Calculated properties

Within r2SCAN+rVV10, the etch step CF4(g) → CF3 (on 1 Ni and 1 O) + F (on 1 Ni) (CF4 breaking its C-F bond) on adsorbate-free NiO(100) (1.38 nm² surface cell) (remark: not checked against measurements; its electronic state is in doubt; no Hubbard U) is found to have an activation barrier (from the adsorbed state) of 2.50 eV, a transition-state energy (relative to the separated reactants) of 2.16 eV, a reverse barrier of 2.49 eV and an overall barrier (largest rise from any state to a later one) of 2.50 eV.
a single Mn atom on free-standing graphene with a divacancy, 4 rim atoms replaced by N and O in turn (adatom binding site, substrate supercell of 70 atoms) was studied in r2SCAN+rVV10, where its work function (on the atom's side) equals 3.54 eV.
Within r2SCAN, an O atom (bonded to 2 In, 1 Ga and 1 Zn; 2.88 Å from the defect) at interstitial H (charge -1; as a hydroxyl; nearest metals Zn at 2.3 Å, Zn at 2.3 Å, Ga at 2.5 Å, Ga at 2.8 Å and In at 3.0 Å) in amorphous In-Ga-Zn oxide (In:Ga:Zn = 1:1:2) (remark: not checked against measurements; a learned potential made the glass; metals trap two of the electrons, and in HSE06 such forms are almost never as stable as charge +1; without the cell's charged background, about 0.2 eV higher per unit of positive charge; with the core hole its sign may differ) is found to have an initial-state O 1s binding-energy shift (relative to its element's mean in the defect-free film) of 0.00 eV and an initial-state O 1s binding-energy shift (relative to the same atom without the defect) of -0.54 eV.
Within HSE06+rVV10 on r2SCAN+rVV10 geometries, Hf single atom + V_Se(top) in free-standing InSe monolayer (remark: the same calculation in r2SCAN+rVV10 missed its lab check; the atom pulls one of the sheet's from its place; a lower state that displaces an atom of the sheet isn't counted) is found to have a binding energy (at its deepest site, against the free atom, positive if bound) of 5.60 eV and an energy relative to an adatom on the pristine sheet (at its deepest site) of -1.08 eV.
Within RPBE//rev-vdW-DF2, the splitting of surface-bound MoOCl$_{2}$ into surface-bound MoOCl and one chlorine adatom on the (001) face of beta-Mo$_{2}$N terminated by molybdenum and nitrogen is found to have an activation barrier from the adsorbed reactant of 0.01 eV.
one Na atom on free-standing pristine monolayer 1H-MoTe2 (where it lands) was studied in r2SCAN+rVV10, where its Bader charge of Na equals 0.88 e and its shortest Na-Te distance equals 3.07 Å.
Within harmonic transition-state theory on r2SCAN+rVV10//rev-vdW-DF2, the reaction Al(N(CH3)2)2(Cp)* → Al(N(CH3)2)2* + (Cp)* on Al-terminated γ-TiAl(110) (remark: the same calculation in rev-vdW-DF2 missed its lab check on barriers; the slab's lower magnetic state isn't used) is found to have a log10 of the forward rate constant in s⁻¹ (200 °C) of 9.6, a log10 of the forward rate constant in s⁻¹ (300 °C) of 10.2, a log10 of the forward rate constant in s⁻¹ (400 °C) of 10.6, a log10 of the backward rate constant in s⁻¹ (300 °C, per site at unit coverages) of 6.4 and a log10 of the reaction probability per collision from the gas (300 °C) of 0.0.
Within harmonic transition-state theory on RPBE//rev-vdW-DF2, the reaction CH3CH(CH2)NCHCNC(CH2)CH2* → CH3CH(CH2)NCHCNCCH2* + CH2* on Ni-terminated δ-Ni2Si(100) (axes b < a < c) is found to have a log10 of the forward rate constant in s⁻¹ (200 °C) of -1.0, a log10 of the forward rate constant in s⁻¹ (300 °C) of 1.4, a log10 of the forward rate constant in s⁻¹ (400 °C) of 3.0 and a log10 of the backward rate constant in s⁻¹ (300 °C, per site at unit coverages) of 6.5.
The W interstitial in diamond-cubic Ge (in the most stable geometry along its diffusion pathway) was studied in PBEsol (remark: a rival form or path lies close; the same calculation in r2SCAN missed its lab check), where its isotropic principal value of the elastic dipole (positive if it expands the crystal) (charge 0) equals 4.7 eV.
C in place of N at the 180° domain wall on (21-30) in wurtzite AlN (an IDB* with a kink every 2½ cells, whose step moves those kinks, charge -1, one defect per 82 Å² of wall) was studied in r2SCAN+rVV10 (remark: not checked against measurements), where its barrier for the same area of wall without the defect equals 1.025 eV.
Within r2SCAN with spin–orbit coupling + Boltzmann transport with a constant mean free path, Co1 Ga3 (P4$_{2}$/mnm) (r2SCAN lattice parameters and atomic positions) (remark: not checked against measurements) is found to have a transverse orbital magnetoresistance Δρ/ρ (averaged over three axes, with field times mean free path at 100 T nm) of 2.5 %, a transverse orbital magnetoresistance Δρ/ρ (averaged over three axes, with field times mean free path at 1000 T nm) of 76 %, a longitudinal orbital magnetoresistance Δρ/ρ (averaged over three axes, with field times mean free path at 100 T nm) of 1.7 % and a longitudinal orbital magnetoresistance Δρ/ρ (averaged over three axes, with field times mean free path at 1000 T nm) of 36 %.
Within PBEsol ΔSCF on r2SCAN+rVV10 geometries, an O atom (in CH3O3S; bonded to S; one of 2 alike) of reacted MeSO3H (split into CH3O3S (on Si) and H (on N)) on amorphous Si$_{3}$N$_{4}$ with NH$_{2}$ and NH surface densities of 4.3 and 4.3 nm⁻², respectively (at a coverage of 0.86/nm²) (remark: its lab check passed, but had no case like this; one small patch, and a learned potential made the glass; the surface is metastable, as it has a lower form; other products may be lower) is found to have a core-level O 1s binding energy (from the vacuum level of the adsorbate-free surface, calibrated to one measured line) of 536.69 eV.
Within DD-r2SCAN + one-dimensional multiphonon theory with HSE06 coupling, a defect pair of a substitutional As atom and a substitutional C atom in Si-I (total magnetic moment 0 μB for q = +1 and 1 μB for q = 0) (remark: the pair isn't bound at some charges; from an extrapolated curve; near or past the s-wave limit, so it only shows fast capture; such values missed their lab check badly, and real capture can be far faster) is found to have a direct multiphonon capture cross-section at 300 K (electron capture at charge +1) of 1.8e-13 cm².
Within r2SCAN, self-trapped holes (peroxide, charge state +2) in amorphous In-Zn-O (In:Zn = 1:2) (on atoms within a few Å of an O site at the top of the valence band, originally bonded to Zn at 1.89 Å, Zn at 2.00 Å, In at 2.17 Å, In at 2.51 Å) (remark: a learned potential made the glass; not checked against measurements, and a related check on crystals missed; a single hole may be bound too weakly; one site in one model; includes a lasting rearrangement of the glass; the holes would rather be in the valence band) is found to have an effective correlation energy U of 0.26 eV.
A defect pair of C replacing Al and the H interstitial in alpha-Al$_{2}$O$_{3}$ (R$\bar{3}$c) (charge +2, atom: O with 1 C at 1.29 Å and 2 Al at 1.98 to 1.99 Å, 1.3 Å from the defect) was studied in PBEsol ΔSCF on r2SCAN geometries (remark: such values missed their lab check), where its core-level O 1s binding-energy shift (relative to the perfect crystal) equals 3.21 eV.
Within r2SCAN, substitutional Zn solute on the Re site at the (0001) deformation fault (I2) in Re (P6$_{3}$/mmc) is found to have a Bader charge of Zn (on the site nearest the fault plane) of 0.17 e, a distance from Zn to its nearest atom (on the site nearest the fault plane) of 2.761 Å, a Bader charge of Zn (far from the fault) of 0.11 e, a distance from Zn to its nearest atom (far from the fault) of 2.737 Å and a relaxation volume (far from the fault) of -1.1 Å³.
the reaction WO(CH3)F3* + H* → WOF3* + CH4* on W(110) was studied in harmonic transition-state theory on RPBE//rev-vdW-DF2, where its log10 of the forward rate constant in s⁻¹ (200 °C, per site at unit coverages) equals 1.7, its log10 of the forward rate constant in s⁻¹ (300 °C, per site at unit coverages) equals 3.8, its log10 of the forward rate constant in s⁻¹ (400 °C, per site at unit coverages) equals 5.3 and its log10 of the backward rate constant in s⁻¹ (300 °C, per site at unit coverages) equals -6.5.
Within r2SCAN, an O atom (bonded to 3 Ga; 2.76 Å from the defect) at an O vacancy holding one H (charge +1; as H on metal; the missing O was bonded to 3 Ga; nearest metals Ga at 1.7 Å, Ga at 2.0 Å, Ga at 2.0 Å, Ga at 2.9 Å and Ga at 3.1 Å) in amorphous Ga$_{2}$O$_{3}$ (remark: such values missed their lab check; a learned potential made the glass) is found to have a quadrupole coupling C_Q of ¹⁷O of 3.52 MHz and a field-gradient asymmetry η of 0.58.
Within RPBE//rev-vdW-DF2, SiH$_{3}$CH$_{2}$CHCH$_{2}$ on (010)-oriented NiSi with a mixed Ni/Si terminating layer (crystal axes chosen so that b < a < c) (remark: the same calculation in rev-vdW-DF2 missed its lab check on binding energies) is found to have a harmonic free energy of adsorption at 10 Pa (200 °C) of 0.13 eV, a harmonic free energy of adsorption at 10 Pa (300 °C) of 0.45 eV and a harmonic free energy of adsorption at 10 Pa (400 °C) of 0.77 eV.
Within r2SCAN+rVV10//rev-vdW-DF2, the reaction 3 Ir(acac)3(g) + 5 SiH3N(CH3)2(g) → Ir3Si5(s) + 9 CH3CHCH2(g) + 9 CH2CO(g) + 1/4 C2H4(g) + 9/2 CO2(g) + 5 HCN(g) + 15 H2(g) (acac: acetylacetonate) (remark: this method missed its lab check, putting depositions too far uphill) is found to have an electronic reaction energy of 22.77 eV, a reaction free energy with each gas at 1 bar (200 °C) of -6.06 eV, a reaction free energy with each gas at 1 bar (300 °C) of -11.23 eV and a reaction free energy with each gas at 1 bar (400 °C) of -16.39 eV.
C substituting for Si close to the interface between SiO$_{2}$ and 4H-SiC(1$\bar{1}$00) (5.5 Å into the 4H-SiC from interface 1, at a site bonded to 4 C, Fermi level at the VBM of 4H-SiC, against graphite and Si) was studied in HISS (remark: one site in one model; not checked against measurements), where its formation energy (charge 0) equals 4.12 eV.
The etch step *AlCl2 + *Cl → AlCl3(g) (the Al is an adatom, and takes Cl from the terrace) on Al(111) + 3.6 Cl nm⁻² (terrace) (1.10 nm² surface cell) was studied in transition-state theory on r2SCAN+rVV10 (remark: not checked against measurements; the products lie above the transition state), where its log10 of the rate constant of crossing the barrier in s⁻¹ (25 °C) equals 10.6, its log10 of the rate constant of crossing the barrier in s⁻¹ (250 °C) equals 11.4 and its log10 of the rate constant of crossing the barrier in s⁻¹ (600 °C) equals 11.9.
Within PBEsol, the (42$\bar{6}$1) twin boundary of hexagonal close-packed Ru (remark: not checked against measurements) is found to have a work of separation of 5.50 J/m².
Within detailed balance with unit sticking on RPBE//rev-vdW-DF2, SiI2 adsorbed on Si-terminated tetragonal WSi2(112) (remark: the same calculation in rev-vdW-DF2 missed its lab check on binding energies; a pose with a barely broken bond is lower; some starts fell apart, so it may be short-lived) is found to have a log10 of the desorption rate constant in s⁻¹ (200 °C) of 2.3, a log10 of the desorption rate constant in s⁻¹ (300 °C) of 4.9 and a log10 of the desorption rate constant in s⁻¹ (400 °C) of 6.7.